Calculated properties

According to DFT-PBEsol, the (100) surface of U2Ir2In (P4/mbm) (11.4 Å film) (remark: doubtful) has a maximum site-projected spin moment of 1.961 μB.
According to DFT-r2SCAN, a Hf-on-Ta substitution in wolframite-type scandium tantalate (25% Hf-doped) has a total spin moment per cell of 1 μB and a maximum site-projected spin moment of 0.157 μB.
At the DFT-r2SCAN level, GeO8SiSr4 (No. 22) shows a CBM effective mass of 0.42 m0.
According to PBE0, delafossite copper indium oxide has a calculated largest energy gap near the Fermi level of 2.544 eV and a calculated HOMO-LUMO energy gap ΔEHL of 2.544 eV.
According to DFT-r2SCAN, Ba2BiKO5 (No. 71) has a volume of 18.8 Å³/atom.
At the r²SCAN+SOC level, a Cr-on-Nb substitution in niobium diarsenide (No. 12) (16.7% Cr-doped) shows a calculated HOMO-LUMO energy gap ΔEHL of 0.000 eV.
According to DFT-PBEsol, a Ta-on-W substitution (next to 6 Te) in STe3W2 (No. 164) (substitution level 1/12) (remark: doubtful) has a total spin moment per cell of 0.000 μB and a maximum site-projected spin moment of 0.000 μB.
According to DFT-r2SCAN, B20 nickel monosilicide has a D(E) averaged from about 0.4 eV below to about 0.4 eV above EF of 0.323 states/eV per atom.